Simulation summary

thermal atomic layer deposition of Al3Ta from TaBr5 followed by AlH(CH3)2 on the Al-terminated Al3Ta(110) surface, doses: 10 Pa for 2 s then 100 Pa for 10 s, with 5 s purges / a mean-field microkinetic model on RPBE//rev-vdW-DF2 (worse than guessing on published processes) (remark: this model missed its lab check; saturation is unsure, as dense layers rebuild the surface; growth; the amount may depend on the film's assumed reach; the co-reactant alone keeps depositing its own metal) / net growth per cycle (GPC) of Al at 200 °C 9.0 atoms/nm² / net growth per cycle (GPC) of Ta at 200 °C 4.2 atoms/nm² / net growth per cycle (GPC) of Al at 300 °C 39 atoms/nm² / net growth per cycle (GPC) of Ta at 300 °C 13 atoms/nm²
[In(HO2)2(H2O)5]⁺ in aqueous solution, capped octahedral, singlet, ligand bound by 2 O, protonated at O ×2; ligand, in any protonation state: peroxide / B3LYP-D4/C-PCM with no outer waters / maximum harmonic frequency ω_max 3820 cm^-1
reaction cyclo[CCHCCHCH]* → CHCCHCHC* on N-terminated ε-TaN(10-11) / rev-vdW-DF2 / carbon–carbon distance in the transition structure (bond being broken) 2.26 Å / magnitude of the imaginary frequency at the transition state in the rigid-slab approximation 264 cm^-1 / Q_ads^TS (Bader, net) -1.60 e / ZPE correction to E_a,fwd -0.08 eV
InGaZnO4 [P2/m, monoclinic], W–N complex (W_In–N_O), cation-ordered structure, lowest-energy configuration for each charge state / DD-r²SCAN (remark: not checked against measurements) / ε(+/2+) − E_v 2.88 eV / linear pressure coefficient of ε(+2/+1) − E_VBM -23 meV/GPa / pressure coefficient of the (+2/+1) transition level relative to the conduction band, as depth below the CBM 46 meV/GPa
epsilon1-Cu3Ge [Pmmn, orthorhombic], in the setting with a < b / DFT-r2SCAN (remark: not checked against measurements) / area fraction of open FS sheets 82 % / closed hole pocket share of the Fermi surface area 18 %
bare Ru(0001), tricarbonyl(2,3-dimethylbutadiene)ruthenium adsorbed on a full inhibitor layer of bis(dimethylamino)dimethylsilane (bound by SiMe2(NMe2)2 → SiC6H17N2* + ½ H2; 1.9 per nm²), 1.57 nm² cell / r²SCAN+rVV10 (remark: not checked against measurements) / adsorption energy of the intact molecule, negative when bound -0.55 eV
amorphous oxide with a metal composition of In:Ga:Zn = 1:3:2, Ga atom (bonded to 4 O and 1 H; to 5 O without the defect; 1.89 Å from the defect) at an O vacancy holding one H (charge -1; as H on metal; the missing O was bonded to 1 In and 2 Ga; nearest metals Ga at 1.8 Å, Ga at 2.0 Å, Ga at 2.8 Å, In at 3.0 Å and Zn at 3.3 Å) / LAK on r²SCAN geometries (remark: such values missed their lab check; a learned potential made the glass; metals trap two of the electrons, and in HSE06 such forms are almost never as stable as charge +1; includes a lasting rearrangement of the glass) / nuclear quadrupole coupling constant C_Q of ⁷¹Ga 42.1 MHz
scission of surface-bound Mo(CH3)F5 into surface-bound MoF5 and CH3 on Mo(321) / optB88-vdW//rev-vdW-DF2 (remark: the same calculation in rev-vdW-DF2 missed its lab check; further bonds break past the saddle) / activation barrier relative to the adsorbed reactant 0.01 eV